First-principles data

[r²SCAN] Cu substituting for Al at the Σ5 (210)[001] symmetric tilt grain boundary in CsCl-type RuAl, most stable site, one solute atom per 1.19 nm²: shortest Cu–Al interatomic distance involving the solute = 2.40 Å, shortest Cu–Ru interatomic distance involving the solute = 2.58 Å, QTAIM charge of the Cu solute = -0.22 e, magnetic moment of the Cu solute (Hirshfeld) = 0.00 μB, Voronoi polyhedral volume of the Cu solute atom = 14.4 Å3
[r²SCAN] ordinary bond between two C atoms close to where SiO2 meets the polar faces of 4H-SiC (interface model 4), 1.1 Å into the 4H-SiC from interface 1, the Si face, (0001), of 4H-SiC against SiO2, total charge +1, reaction: among the atoms of C-H-C, a step that breaks C-H and forms C-C and O-H (remark: one path at one site in one model; a more direct path may be much lower; not checked against measurements): forward activation energy = 1.41 eV
[r²SCAN] amorphous In-Ga-Zn oxide (In:Ga:Zn = 1:1:4), 11 O atoms (those within 4 Å of the defect) at an O vacancy (charge 0; the missing O was bonded to 1 In and 3 Zn; nearest metals Zn at 1.5 Å, Zn at 1.6 Å, Zn at 1.6 Å, In at 2.4 Å and Zn at 3.6 Å) (remark: not checked against measurements; a learned potential made the glass): average defect-induced change in the initial-state O 1s binding energy of the same atoms = 0.03 eV
[PBEsol on HSE06 geometries] 4H-silicon carbide, sulfur–vacancy defect pair (SC–VSi), 4H polytype, charge -1, spin 1/2, on the hexagonal site of C and the quasi-cubic site of Si, about C1 symmetry, nucleus: C with 4 Si at 1.87 to 1.91 Å, 2.91 Å from the atom with the most spin: A_iso(¹³C) = 12.6 MHz, dipolar ¹³C hyperfine coupling constant T (A∥ = a_iso + 2T) = 4.81 MHz, local spin population from Voronoi analysis = 0.044 electrons
[LAK on r2SCAN geometries] a-In-Zn-O (cation ratio In:Zn = 1:3), Zn atom (bonded to 4 O; 2.91 Å from the defect) at interstitial H (charge -1; as a hydroxyl; nearest metals Zn at 2.3 Å, Zn at 2.5 Å, Zn at 2.7 Å, In at 2.7 Å and In at 2.7 Å) (remark: such values missed their lab check; a learned potential made the glass; it may ionize in a larger cell; metals trap two of the electrons, and in HSE06 such forms are almost never as stable as charge +1): electric quadrupole interaction constant C_Q(⁶⁷Zn) = 30.6 MHz
[optB88-vdW//rev-vdW-DF2] cleavage of adsorbed SiH3Cl to adsorbed SiH3 plus adsorbed Cl on Ru/Si-terminated CsCl-type RuSi(110) precovered to 16.5 Ru per nm², cell cross-section 0.97 nm^2 (remark: the same calculation in rev-vdW-DF2 missed its lab check on clean surfaces' barriers; the surface itself rearranges; the program warned about an electronic state; only an estimate, as no saddle converged; a reactant or product has no intact minimum): reverse activation barrier from the separately adsorbed products = 2.94 eV, transition-state energy referenced to the vapor-phase reactant = -0.26 eV
[r2SCAN+rVV10] a shorted capacitor of polar (Pca21) Hf0.5Zr0.5O2 (001) between Si-ended CoSi2(001) electrodes, 8 cation planes thick, ordered alloy, fluorite-type CoSi2 strained to fit the film, abrupt single-domain model, polarization counted from cubic fluorite, with 1/2 N added for each outermost cation at its top interface, polarized toward the top interface, at the interface that the polarization points toward (remark: not checked against measurements; the electrode is strained by up to 5.1%; the film reconstructed here): number of contacts from film O to electrode Si, normalized by interface area = 7.6 per nm², shortest distance from a film oxygen atom to an electrode silicon atom = 1.68 Å, average O(film)–Si(electrode) contact distance = 1.68 Å, number of contacts from film N to electrode Si, normalized by interface area = 3.8 per nm², shortest distance from a film nitrogen atom to an electrode silicon atom = 1.76 Å, average N(film)–Si(electrode) contact distance = 1.76 Å
[RPBE ΔSCF on r2SCAN+rVV10 geometries] clean, distorted cubic TaN(100) surface, Se atom (in HSe; bonded to H, and to 2 Ta of the surface) of reacted H2Se (split into HSe (on Ta) and H (on N)), surface coverage 0.65 nm⁻² (remark: its lab check passed, but had no case like this; the thin slab distorts; the surface is metastable, as it has a lower form; the slab is probably too thin, so it may be 0.4 eV off; its calibration, in a metal, may not carry over; other products may be lower): BE(Se 3d5/2) relative to the Fermi edge with single-line experimental calibration = 54.67 eV
[transition-state theory on r2SCAN+rVV10] Re(0001) with a terrace O density of 3.8 per nm², etch step *ReO2 + *O → ReO3(g) (the Re is an adatom, and takes O from the terrace), 1.05 nm^2 surface supercell (remark: not checked against measurements; a higher saddle may lie on the way; the products lie above the transition state): lg(k/s⁻¹) for passage over the barrier at 25 °C = -5.0, lg(k/s⁻¹) for passage over the barrier at 250 °C = 2.8, lg(k/s⁻¹) for passage over the barrier at 600 °C = 6.9
[r2SCAN molecular dynamics] rearranged form of amorphous Al2O3 with F, one impact of a neutral 15 eV Ar atom, incident along the normal, aimed at a point 0.1 Å from the middle of the widest gap between the top atoms, on a line that passes 0.39 Å from Al 1.4 Å below the top and 1.55 Å from O 0.9 Å below the top, slab at 0 K, depths below the host's highest atom, negative above it (remark: one trajectory, not a mean; a learned potential made the glass): E_kin of the projectile at 1.3 fs = 15.03 eV, E_kin of the projectile at 8.9 fs = 15.01 eV, E_kin of the projectile at 16.6 fs = 14.59 eV, E_kin of the projectile at 24.5 fs = 11.69 eV, E_kin of the projectile at 32.4 fs = 2.79 eV, E_kin of the projectile at 44.8 fs = 0.60 eV
[r2SCAN ΔSCF on r2SCAN+rVV10 geometries] surface-hydroxylated m-HfO2(-111) (2.3 OH_t and 2.3 OH_br per nm²), surface Hf atom (bonded to 6 O, and to O of the adsorbate; 1.6 Å below the adsorbate-free surface's top heavy atom) beside the adsorbed product of the step O-AlMeCl* + H2O → O-AlCl(OH)* + CH4 (earlier: AlMe2Cl monomer binds at O-H and loses Me as CH4), surface coverage 0.76 nm⁻² (remark: its lab check passed, but had no case like this; its calibration, in a metal, may not carry over; the product may have lower forms; less sure for a transition metal in a compound): binding energy Eb of the hafnium 4f7/2 level with respect to the vacuum level of the surface without adsorbates (calibrated to one measured line) = 21.55 eV
[ωB97M-V/SMD//B3LYP-D4] third transition state in the aqueous cleavage of the Si-N bond of Si(OSiH3)2(NH2)-NHSiH3 (a cluster model of silicon oxynitride) by F⁻ with NH4⁺, 3 further explicit waters, etchant at 1 mol/L, its parts already together, associative path; at this point: Si-O forms: Si(central)–N(leaving) Wiberg index = 0.73, IAO partial charge of the central Si = 1.82 e, leaving-nitrogen IAO charge = -1.17 e, Wiberg bond index of the forming Si–O bond = 0.12